According to LDA, Re4Fe2PtNi3 [P4mm, No. 99] has a near-Fermi-level density of states (DOS, window half-width ≈ 0.2 eV) of 1.089 states/eV per atom, a spin polarization near E_F of 8.65 % and a maximum atom-resolved spin moment of 1.811 μB.

At the optB88-vdW level, CdMoIr2 [P4/mmm, No. 123] shows a near-Fermi-level density of states (DOS, window half-width ≈ 0.2 eV) of 0.565 states/eV per atom and a mean carrier speed at the Fermi energy of 5.925 10⁵ m/s.

According to r2SCAN+rVV10, VInO3 [P63/mmc, No. 194] (fixed VGaO3 cell) has a near-Fermi-level density of states (DOS, window half-width ≈ 0.2 eV) of 0.736 states/eV per atom, a spin polarization near E_F of 100 % and a maximum atom-resolved spin moment of 1.933 μB.

At the r2SCAN level, Ir3Pt2Al5 [P4/mmm] (+2% biaxial strain in the (001) plane) shows a near-Fermi-level density of states (DOS, window half-width ≈ 0.2 eV) of 0.267 states/eV per atom and an average in-plane normal stress (+ tensile, − compressive) of 2.100 GPa.

At the PBEsol level, Ga2GeN [P63/mmc, No. 194] (at a pressure of 3 GPa) shows a near-Fermi-level density of states (DOS, window half-width ≈ 0.2 eV) of 0.339 states/eV per atom.

According to LDA, A15 Mo3Si [Pm-3n] (-3% biaxial strain in the (001) plane) (remark: doubtful) has a near-Fermi-level density of states (DOS, window half-width ≈ 0.2 eV) of 0.488 states/eV per atom.

At the HSE06 level, Ag7Cu [Cmmm, No. 65] shows a near-Fermi-level density of states (DOS, window half-width ≈ 0.2 eV) of 0.221 states/eV per atom.

According to r2SCAN+SOC, LuGe [Cmcm] has a near-Fermi-level density of states (DOS, window half-width ≈ 0.2 eV) of 0.404 states/eV per atom and a mean carrier speed at the Fermi energy of 5.607 10⁵ m/s.

At the PBEsol level, Ca2Au4GaGe3 [P-4m2, No. 115] (at a pressure of 2 GPa) (remark: doubtful: the average over energy may be far from the value at the Fermi level itself, and can even change the other way) shows a near-Fermi-level density of states (DOS, window half-width ≈ 0.2 eV) of 0.393 states/eV per atom.

At the SOGGA level, Mo4Ni [Fmmm, No. 69] shows a near-Fermi-level density of states (DOS, window half-width ≈ 0.2 eV) of 0.706 states/eV per atom.

At the AM05 level, ScAu6Bi [P4/mmm, No. 123] (fixed ScPd6Bi cell) shows a near-Fermi-level density of states (DOS, window half-width ≈ 0.2 eV) of 0.514 states/eV per atom.

According to r2SCAN, Cd2CoSn [P63/mmc, No. 194] has a near-Fermi-level density of states (DOS, window half-width ≈ 0.2 eV) of 0.344 states/eV per atom.